- GaAl₆P₃As₄ [#2], neutral antisite P on the As sublattice (P_As) (next to 5 Al and 1 Ga), 28-atom cell: v2-sregTM density of states within about 0.4 eV of the Fermi level 0.346 states/eV per atom
- Pt₂AgB [#11], Zn dopant on an Ag site (Zn_Ag), 1 in 8: r²SCAN density of states within about 0.4 eV of the Fermi level 0.241 states/eV per atom
- ordered SnSi₂.₅Ge₀.₅C₃ [#8], Ga dopant on a Si site (Ga_Si) (site 2 of 5), 6.67% Ga: r²SCAN+rVV10+SOC density of states within about 0.4 eV of the Fermi level 0.076 states/eV per atom
- Nb3Pd [Pm-3n], neutral H interstitial, 32-atom cell: HISS density of states within about 0.4 eV of the Fermi level 0.774 states/eV per atom
- Cu₃Sn₂Bi [#194], Sb dopant on a Sn site (Sb_Sn), 1 in 12: AM05 density of states within about 0.4 eV of the Fermi level 0.401 states/eV per atom
- IrRhCuSi [#216], Li dopant on a Cu site (Li_Cu), 1 in 8: r²SCAN density of states within about 0.4 eV of the Fermi level 0.370 states/eV per atom
- Mg3FeAl9Si5 [P-62m], Cd substituting for Al (3-fold site), 1 in 18: HSE06 density of states within about 0.4 eV of the Fermi level 0.162 states/eV per atom
- Zr₅Ga₃O [#193], Sn dopant on a Zr site (Sn_Zr) (17-fold site), 1 in 20: r²SCAN+SOC density of states within about 0.4 eV of the Fermi level 0.540 states/eV per atom
- Ti₂Ag [#139]: PBEsol density of states within about 0.4 eV of the Fermi level 0.797 states/eV per atom
- AuIn2 [Fm-3m]: HSE12 density of states within about 0.4 eV of the Fermi level 0.262 states/eV per atom
- LuFe4Cu3O12 [Im-3]: r²SCAN (remark: doubtful) density of states within about 0.4 eV of the Fermi level 0.220 states/eV per atom, spin polarisation near the Fermi level 23.54 %, largest spin moment on one atom 3.455 μB
- Cu₃AsS₄ [#215], B dopant on an As site (B_As), 1 in 4: BEEF-vdW density of states within about 0.4 eV of the Fermi level 0.478 states/eV per atom
- NiCu₂Al₂ [#160], neutral antisite Al on the Cu sublattice (Al_Cu) (next to 3 Al, 6 Cu and 3 Ni), 35-atom cell: EV93 density of states within about 0.4 eV of the Fermi level 0.476 states/eV per atom
- paramelaconite (Cu₄O₃), N dopant on an O site (N_O) (site 1 of 2), 16.7% N: PBEsol density of states within about 0.4 eV of the Fermi level 0.394 states/eV per atom, net spin moment of the cell 0.000 μB, largest spin moment on one atom 0.000 μB
- Rh₃Sn₄ [#2]: LDA density of states within about 0.4 eV of the Fermi level 0.534 states/eV per atom
- rhombohedral perovskite LaNiO₃, Bi dopant on a Ni site (Bi_Ni), 1 in 8: r²SCAN+rVV10 density of states within about 0.4 eV of the Fermi level 0.242 states/eV per atom
- Pd3S [Cmcm]: PBEsol density of states within about 0.4 eV of the Fermi level 0.540 states/eV per atom
- Zr2Sb [I4/mmm]: LDA density of states within about 0.4 eV of the Fermi level 0.698 states/eV per atom
- Ti₃CrC₄ [#166], Sc dopant on a Ti site (Sc_Ti) (site 2 of 2), 1 in 12: r²SCAN density of states within about 0.4 eV of the Fermi level 0.291 states/eV per atom, spin polarisation near the Fermi level 50.50 %, net spin moment of the cell 6.373 μB, largest spin moment on one atom 1.841 μB
- ordered NbMoS₃.₅Se₀.₅ [#156]: LDA density of states within about 0.4 eV of the Fermi level 0.371 states/eV per atom
- Hf₃TaS₇Se [#156], Br dopant on a S site (Br_S) (site 4 of 7), 1 in 28: r²SCAN (remark: doubtful: the average over energy may be far from the value at the Fermi level itself, and can even change the other way) density of states within about 0.4 eV of the Fermi level 0.149 states/eV per atom
- β-WB [Cmcm], C substituting for B, 1 in 14: LDA density of states within about 0.4 eV of the Fermi level 0.397 states/eV per atom
- HfTa₂Nb₂C₅ [#166]: HSE12s density of states within about 0.4 eV of the Fermi level 0.241 states/eV per atom
- La₂Rh₄AuAs₃ [#115], neutral vacancy on the Rh sublattice (V_Rh) (site 3 of 3), 30-atom cell: MS0 density of states within about 0.4 eV of the Fermi level 0.556 states/eV per atom
- W₃Cr₂N₅ [#187], Nb dopant on a W site (Nb_W) (site 2 of 2), 1 in 12: r²SCAN density of states within about 0.4 eV of the Fermi level 0.677 states/eV per atom
- Mg₈In [#139]: PBEsol density of states within about 0.4 eV of the Fermi level 0.399 states/eV per atom
- Ta₃NiS₆ [#182], neutral antisite Ni on the S sublattice (Ni_S), 40-atom cell: r²SCAN density of states within about 0.4 eV of the Fermi level 0.395 states/eV per atom, spin polarisation near the Fermi level -0.55 %, net spin moment of the cell 6.537 μB, largest spin moment on one atom 1.192 μB
- ScZrRh₂ [#123]: r²SCAN+SOC density of states within about 0.4 eV of the Fermi level 0.710 states/eV per atom
- ordered Nb₃Al₀.₅Ga₀.₅ [#200]: PBEsol density of states within about 0.4 eV of the Fermi level 1.234 states/eV per atom, energy of mixing from Nb3Al and Nb3Ga in the Pm-3n structure -2.848 meV/atom
- ZnAg [#227]: LDA density of states within about 0.4 eV of the Fermi level 0.256 states/eV per atom
- Fe5Co [P-3m1], Zn substituting for Fe (site 2 of 5), 10% Zn: HSE06 (remark: doubtful: the cells may be in different spin or electronic states, so their differences needn't come from the stated change) density of states within about 0.4 eV of the Fermi level 0.506 states/eV per atom
- RhAuSn₂ [#164]: r²SCAN+rVV10 density of states within about 0.4 eV of the Fermi level 0.432 states/eV per atom